Simulation summary

At the ωB97M-V//ωB97X-D3(BJ) level, gaseous Ga(CH2tBu)Cl2 (name: dichloro(neopentyl)gallium) (remark: not checked against measurements) shows an adiabatic ionization energy of 9.48 eV, an adiabatic electron affinity of 1.15 eV and an anion vertical detachment energy of 2.34 eV. At the ωB97M-V/C-PCM//B3LYP-D4 level, the aqueous-phase reaction of F⁻ with Si(SiH3)2(OH)-SiH3 (Si cluster model) that breaks the Si-Si bond (3 additional explicit water molecules, 1 M etchant, associative mechanism) (remark: this method missed its lab check) shows a Gibbs energy of the reactant complex relative to the separated reactants (25 °C) of 19.5 kJ/mol, a Gibbs energy of the first transition state relative to the separated reactants (Si-F forms, 25 °C) of 38.8 kJ/mol, a Gibbs energy of the intermediate relative to the separated reactants (adduct, 25 °C) of 31.6 kJ/mol, a Gibbs energy of the second transition state relative to the separated reactants (Si-Si breaks and H transfer, 25 °C) of 59.4 kJ/mol and a Gibbs energy of the product complex relative to the separated reactants (25 °C) of -57.5 kJ/mol. According to r2SCAN+rVV10//rev-vdW-DF2, an adlayer of TiCp on Si-terminated C49-TiSi2(021) (axes a < c < b) (supercell area of 1.36 nm²) (remark: not checked against measurements; may be too high, as it was run without spin) has a mean formation energy per adsorbate (0.7 per nm², against Ti(s), CH4(g) and H2(g)) of 3.34 eV, a mean formation energy per adsorbate (1.5 per nm², against Ti(s), CH4(g) and H2(g)) of 3.38 eV and a mean formation energy per adsorbate (2.2 per nm², against Ti(s), CH4(g) and H2(g)) of 3.57 eV. At the ωB97M(2)//PBE0-D3(BJ) level, the gas-phase reaction CoCp(CO)2 + H2O → Co(OH)(CO)2 + CpH (remark: not checked against measurements; far from the other functionals; a ground state's spin is unsure) shows a reaction enthalpy at 298 K of 339.4 kJ/mol. At the HSE06 level, interstitial H near the interface of HfO2 on In-terminated InP(001) (1.5 Å into the InP from interface 2, the lower cation-terminated (001) face of InP against HfO2, bonded to 1 P at charge +1, bonded to 1 P at charge -1, Fermi level at the VBM of InP, against H2 molecules) (remark: one site in one model; not checked against measurements) shows a formation energy (charge +1) of -1.08 eV and a formation energy (charge -1) of 2.33 eV. At the PBE0-D3(BJ)//ωB97X-D3(BJ) level, neutral THF loss from gaseous GaBr3(thf) upon electron attachment to give GaBr3⁻ (thf: tetrahydrofuran) (remark: not checked against measurements) shows a thermochemical threshold energy at 0 K of -0.97 eV. According to optB88-vdW//rev-vdW-DF2, CHCHC adsorbed on the Si-terminated (112) surface of tetragonal WSi2 (remark: the same calculation in rev-vdW-DF2 missed its lab check) has a formation energy (against CH4(g) and H2(g)) of 3.04 eV. At the RPBE on rescaled PBEsol geometries level, the (4 3 -1) surface of Ta (Im-3m) (unreconstructed, vicinal to (110)) (remark: not checked against measurements) shows a work function of 4.15 eV. At the HSE06 on r2SCAN+rVV10 geometries level, cubic rocksalt (B1) AlN doped with zirconium on 12.5% of the cation sites, charge-balanced by vacancies on 4.17% of the cation sites (0 GPa, Al40Zr6N48 quasirandom supercell, single configuration) (remark: this method missed its lab check) shows a calculated band gap (counting any defect levels) of 3.14 eV. At the r2SCAN molecular dynamics level, the recoil ejection of Br from the surface of initially clean Cu(111) with 6.1 Br atoms added per nm² (0.66 nm² slab at 0 K, outermost Br with 3 bonds to substrate Cu, launched at 3.639 eV along the outward normal, single run) shows a force pulling the Br back (at 17.52 fs) of 1.63 eV/Å, a force pulling the Br back (at 38.69 fs) of 1.64 eV/Å, a force pulling the Br back (at 64.34 fs) of 1.23 eV/Å, a force pulling the Br back (at 90.43 fs) of 0.84 eV/Å and a force pulling the Br back (at 126.15 fs) of 0.41 eV/Å. According to PBE0-D3(BJ) on r2SCAN+rVV10 geometries, the reaction Si-N + H2O → Si-OH + H-N of one molecule with one Si-N bond in amorphous-phase Hf2Si2O5N2 (at one 1.69 Å bond picked as typical, with the attacked Si bonded to 3 O and 1 N, and the leaving N to 2 Si and 1 Hf at angles of 121° and 139° to the bond) (remark: barely checked against measurements; a learned potential made the glass; other bonds change too; probably about 0.2 eV too low, to judge by coupled cluster on molecules; the search is unsure in glasses with a metal; includes the molecule's move from another atom, where it may react more easily; the attacked bond doesn't fully break) has an activation barrier (from the molecule's lowest state beside the bond) of 2.37 eV. At the rev-vdW-DF2 level, the AlH3I* + TaI4* → TaHI4* + AlH2I* step on the (110) surface of Al3Ta with Al termination (remark: this method puts whole depositions too far uphill) shows a reaction energy (each species adsorbed separately) of -0.02 eV. At the r2SCAN+rVV10 level, perovskite SrHfO3 with 1 La for Sr and 1 N for O in 8 formula units (lowest arrangement found, stress-free, space group Pm) (remark: not checked against measurements) shows a calculated band gap of 3.64 eV. According to ωB97M-V/SMD//B3LYP-D4, the intermediate in the aqueous cleavage of the Al-O bond of [Al(OH)3-OSi(OH)3]⁻ (a cluster model of a silicate of Al) by F⁻ (3 further explicit waters, etchant at 1 mol/L, a path on which the metal first binds the new group; at this point: with the bond whole and a new group other than water on the metal) (remark: continuum solvation is poor at so high a charge) has a Al-O Wiberg bond order (bond to the leaving group) of 0.59, an intrinsic atomic orbital charge on the central Al of 1.53 e, an intrinsic atomic orbital charge on the leaving O of -1.09 e and a Al-F Wiberg bond order (new bond) of 0.54. According to r2SCAN+rVV10//rev-vdW-DF2, H2O* + Cl* → HCl* + OH* on Ru/Si-terminated CsCl-type RuSi(110) (remark: not checked against measurements) has a reaction energy (each species adsorbed separately) of 0.62 eV. At the r²SCAN level, AlN (wurtzite), Zn content 8.33% and Ti content 8.33% of cation sites ((0001) film, biaxial strain ε = -2%, one quasi-random cation arrangement in an Al40Zn4Ti4N48 cell) (remark: the same calculation in r2SCAN+rVV10 missed its lab check) shows an electromechanical coupling kt² of 4.0 %. At the rev-vdW-DF2 level, Al(CH3)2Cl on Al-terminated RuAl(100) (remark: this method missed its lab check on binding energies) shows a harmonic free energy of adsorption at 10 Pa (200 °C) of -0.33 eV, a harmonic free energy of adsorption at 10 Pa (300 °C) of -0.04 eV and a harmonic free energy of adsorption at 10 Pa (400 °C) of 0.25 eV. At the r²SCAN level, an O atom (bonded to 3 Ga; 3.26 Å from the defect) at interstitial H (charge -1; as H on metal; nearest metals In at 1.9 Å, In at 1.9 Å, Ga at 2.7 Å, Ga at 2.8 Å and Ga at 3.3 Å) in a-In-Ga-O (cation ratio In:Ga = 1:2) (remark: not checked against measurements; a learned potential made the glass; usually not the lowest form at this charge; without the cell's charged background, about 0.2 eV higher per unit of positive charge; with the core hole its sign may differ) shows an initial-state O 1s binding-energy shift (relative to its element's mean in the defect-free film) of -0.07 eV and an initial-state O 1s binding-energy shift (relative to the same atom without the defect) of -0.05 eV. According to r2SCAN+rVV10, the reaction C4H7O2* → C4H7O* + O* at a full inhibitor layer of butanoic acid (bound by nPrCOOH → C4H7O2* + ½ H2; 6.3 per nm²) on clean (0001) facet of Ru (surface cell area 1.57 nm²) has a Bader charge of the reacting Ru atom at the transition state of 0.28 e, a Bader charge of the reacting C atom at the transition state of 0.86 e and a Bader charge of the reacting O atom at the transition state of -0.89 e. According to r2SCAN+rVV10, dichlorobis(cyclopentadienyl)hafnium adsorbed on a full inhibitor layer of acetic acid (bound by AcOH + OH* → C2H3O2* + H2O; 3.4 per nm²) on amorphous SiO2 film surface with an areal OH density of 4.1/nm² (surface cell area 1.45 nm²) (remark: one patch of a glass that a learned potential made; the slab has a lower form) has a shortest distance from the molecule's Cl to an inhibitor's H of 2.65 Å, a height of the precursor's Hf above the undisturbed layer's top heavy atom of 0.9 Å and a net Bader charge of the adsorbed molecule of 0.02 e. At the r2SCAN + spin-orbit coupling level, CaPtSi (#198) (at the r2SCAN equilibrium geometry) shows a mean Fermi velocity of 5.93 ×10⁵ m/s. According to LC-ωPBE-D3(BJ)/SMD//B3LYP-D4, the aqueous cleavage of the Si-H bond of SiH(SiH3)2-H (a cluster model of silicon) by two HF (1 M pre-complexed etchant, +3 explicit H2O, associative route) (remark: this method missed its lab check; the change with temperature is unreliable) has a log10 of the Eyring rate per bond in s⁻¹ (80 °C, 1 mol/L of preassociated etchant) of -2.7. At the CCSD(T)//ωB97X-D3(BJ) level, gaseous Si(nBu)F2 (name: butyldifluorosilicon) (remark: not checked against measurements) shows a vertical ionization energy of 8.51 eV, an adiabatic ionization energy of 6.97 eV, a vertical electron affinity of 0.96 eV and an anion vertical detachment energy of 2.28 eV. According to r2SCAN+rVV10, ferroelectric Pca21 HfO2 with the Y_Hf–V_O pair at a head-to-tail 90° (011) domain wall (a twin that exchanges b and c, by the operation (a,c,b), charge +1, defect at (0.5, 0, 0.5) and (0.25, -0.25, 0.75) of the non-polar parent's cell, 3-fold O site, one defect per 74 Å² of wall) (remark: not checked against measurements; the periodic cell distorts the wall's potential step; the wall slides freely from some places; uncorrected for its images' field, which can attract the wall) has a binding energy to the wall (positive if they attract) of 0.966 eV.